First-principles data

rhombohedral GeHfO₃ (space group R3m, rhombohedral) by r2SCAN => c13 86.90 GPa, c33 136.4 GPa, c44 45.18 GPa, Poisson's ratio from the Hill-averaged bulk and shear moduli 0.328, longitudinal wave speed cL in a polycrystal 5.339 km s⁻¹, polycrystalline transverse sound velocity 2.703 km s⁻¹
rhombohedral InAl₃AsSb₃ (space group R3m, rhombohedral) by PBE0 => calculated E_gap 1.60 eV
triclinic C₆H₁₂AgN₂O₈ (space group P1̄, triclinic), at 8 gigapascals by r2SCAN+D3(BJ) => first-shell H bond distance (max.) 1.086 Å, volume strain εV -19.58 %
monoclinic CsGaSe₃ (space group Cc, monoclinic) by HSE06 => E_form -0.91 eV per atom
tetragonal AlNb₂Mo (space group P4/mmm, tetragonal) by r2SCAN => B0 182 GPa
orthorhombic MnFe₃Co₃Pt (space group Pmm2, orthorhombic), under biaxial strain of +0.8% in the (010) plane by MACE-MPA-0 (machine-learned potential) => ΔE vs. the undeformed cell 1.616 meV per atom, avg. in-plane stress (+ = tension) 2.583 GPa
rhombohedral ordered Cd₀.₂₅Zn₀.₇₅O (space group R3̄m, rhombohedral), under biaxial strain of -2% in the (0001) plane by PBEsol (remark: doubtful: the gap is so narrow that the bands may be inverted) => average electron effective mass 0.16 m_e
trigonal Zr₄Si₂CN (space group P3̄m1, trigonal) by HSE06 => calculated E_gap 0.00 eV
tetragonal NbW₈ (space group I4/mmm, tetragonal) by OFR2 => average DOS within approximately ±0.2 eV of the Fermi level 0.399 states/eV per atom
orthorhombic ZnInPO (space group Pmc2₁, orthorhombic), ε = -2.25% along [100], all other strain components zero by WC => calculated E_gap 0.00 eV
monoclinic Ta₂Se₃ (space group P2₁/m, monoclinic), +1.5% biaxial (100) strain at constant perpendicular cell length by HSE06 => calculated E_gap 0.00 eV
trigonal Ge₂Ga₂Te₅ (space group P3̄m1, trigonal) by rev-vdW-DF2 => mean atomic volume 27.1 Å³/atom
triclinic C₆H₇IO₃ (space group P1, triclinic) by r2SCAN+D3(BJ) => mean atomic volume 10.8 Å³/atom
MgV2O5 (space group Cmcm), -1.2% uniaxial strain along [001] by HSE06 => net magnetic moment μ 0.25 μB/atom
orthorhombic Sr₃Cu₂Sn₂ (space group Immm, orthorhombic) by PET-MAD-S 1.6 (machine-learned potential) => mean atomic volume 29.6 Å³/atom
cubic CoLi₇ (space group Fm3̄m, cubic) by PET-OMat-S (machine-learned potential) (remark: not the ground state) => B0 17 GPa
orthorhombic ordered K₀.₂₅Na₀.₇₅I (space group Cmmm, orthorhombic) by HSE06 => mean atomic volume 36.9 Å³/atom
monoclinic SrV₂MoO₈ (space group C2/m, monoclinic), under biaxial strain of -1.5% in the (010) plane by PBEsol+DMFT => highest long-lived on-site d-electron moment in the paramagnetic (PM) phase 1.422 Bohr magnetons, instantaneous d-shell moment (maximum over sites) 1.974 Bohr magnetons
AgAl3In2Se8 (space group P-4) by PBEsol => directionally averaged hole effective mass (harmonic mean) 0.892 m_e, median ħω of optical transitions 4.769 eV
tetragonal Ni₂Al₃ (space group I4/mmm, tetragonal), uniaxial [100] strain of -2.4% by r2SCAN => c-axis length 14.25 Å, theoretical density 5.312 g/cm^3, mean nearest-neighbour (NN) spacing 2.453 Å, minimum distance from Al to its nearest neighbors 2.431 Å, first-shell Al bond distance (max.) 3.006 Å, mean transverse strain ε_trans 1.072 %; vs measured: unstrained Ni2Al3 (hexagonal, P-3m1): density 4.76 g/cm³
tetragonal Ti₃Au₅ (space group P4/mmm, tetragonal) by LDA => net magnetic moment μ 0.00 μB/atom
FeNi4Cd3 (space group P4/mmm) by r2SCAN => calculated E_gap 0.00 eV
tetragonal lanthanum monobismuthide (LaBi) (space group P4/mmm, tetragonal) by N12 => average DOS within approximately ±0.2 eV of the Fermi level 0.635 states/eV per atom, arithmetic mean of the Voigt and Reuss shear moduli 17.42 GPa, polycrystalline Young's modulus (Hill) 47.04 GPa, c11 98.96 GPa, c12 37.14 GPa, c13 27.36 GPa
tetragonal Cs₂GeCl₅Br (space group I4mm, tetragonal), uniaxial [001] strain of -1.5% by PBEsol => ΔE vs. the undeformed cell 0.422 meV per atom, uniaxial stress (tension positive) -0.176 GPa